Calculated properties

[GGA-PBEsol] InGa3AlP5 (R3m), neutral Ga vacancy (site 1 of 3), 40-atom cell: largest on-site spin moment = 0.202 μ_B
[DFT-LDA] fluorite-type cobalt disilicide, neutral Si_Co, 24-atom cell, Si-rich: energy of formation = 0.75 eV
[GGA-PBE] TiNbW2Al12 (No. 139), neutral V_Al (next to 8 Al, 1 Nb, 1 Ti and 2 W), 32-atom cell, from the pure elements (remark: doubtful: it includes the strain energy of another functional's geometry): energy of formation = 1.65 eV
[GGA-PBEsol] ZrTi4N5 (No. 87) (remark: doubtful: it includes the strain energy of another functional's geometry): E_f = -1.91 eV/atom
[DFT-LDA] BiSc3Se2TeS3, atomically thin sheet (remark: doubtful): EA = 5.33 eV
[r2SCAN meta-GGA] Ga3Te2Se, atomically thin sheet: average nearest-neighbor distance = 2.509 Å, z_max − z_min of the atomic positions = 5.236 Å, a-axis lattice constant = 3.995 Å, b = 23.19 Å, average distance from Te to its 3 nearest neighbors = 2.665 Å, average distance from Se to its 3 nearest neighbors = 2.496 Å
[GGA-PBE] MoGeSi (I4mm), (110) surface, 9.3 Å film: workfunction = 4.24 eV
[PET-MAD-S 1.6 (machine-learned potential)] Mo (Im-3m), (110) surface, 17.9 Å film: γ_surf = 3.02 J/m2 [expt.: Mo (bcc, Im-3m): mean surface energy = 2.2 J/m²]
[GGA-PBEsol] cobaltous fluoride (No. 136): total magnetic moment per atom = 1.00 μ_B/atom
[RPBE] (010)-oriented ScInN2 surface (No. 12), 8.0 Å film (remark: doubtful: it includes the strain energy of another functional's geometry): γ_surf = 1.81 J/m2
[GGA-PBE] hafnium(III) nitride (No. 194), neutral V_N, under -3% of biaxial strain in the (0001) plane, 36-atom cell, Hf-rich: energy of formation = 0.11 eV
[EAM (force field)] CoAg (No. 166): V/N = 14.3 A^3/atom